Calculated properties

Task: estimate the HSE06-D3(BJ)//r2SCAN+rVV10 with a ωB97M-V cluster correction result for the etch step (*O)3SiCl + HCl(g) + H2O(g) → (*O)2SiCl2 + *OH + H2O(g) (HCl breaking the Si-O back bond, with H2O as the proton's relay) on OH-terminated SiO2(101) (α-cristobalite, single silanols, 4.9 OH nm⁻²) (periodic slab with a lateral area of 1.63 nm²) (remark: not checked against measurements; a proton is already shared or passed in the adsorbed state).
Answer: pre-reaction coadsorption energy of the two molecules (negative values indicate binding) -1.27 eV

Task: estimate the RPBE//r2SCAN+rVV10 result for the etch step (*N)SiF3 + HF(g) + H2O(g) → *NH + H2O(g) + SiF4(g) (HF breaking the last Si-N back bond, with H2O as the proton's relay; once the site has reacted with 2 HF; the site also has a dative bond to *NH2) on a-Si3N4 surface at coverages of 4.3 nm⁻² for NH2 and 4.3 nm⁻² for NH (reactant geometry at Si: r(Si–F) = 1.61, 1.61, 1.63 Å and r(Si–N) = 1.72, 2.15 Å, scissile bond 1.72 Å, A_cell = 1.16 nm²) (remark: not checked against measurements; one patch of a glass that a learned potential made; one site of one small amorphous model; the surface is metastable, as it has a lower form).
Answer: pre-reaction coadsorption energy of the two molecules (negative values indicate binding) -0.77 eV